r2SCAN+rVV10 predicts that a freestanding (111)-oriented HfO2 thin film 10 cation layers thick, cut from the ferroelectric orthorhombic Pca2_1 phase (spontaneous polarization along c, positive termination takes up 1 OH⁻ and negative termination 1 H⁺, both per 45 Å²) (remark: not checked against measurements) has a mean Bader charge of the cations in cation layer 7 from the face the polarization points toward of 2.66 e, a mean Bader charge of the cations in cation layer 8 from the face the polarization points toward of 2.66 e, a mean Bader charge of the cations in cation layer 9 from the face the polarization points toward of 2.67 e and a mean Bader charge of the cations in cation layer 10 from the face the polarization points toward of 2.64 e.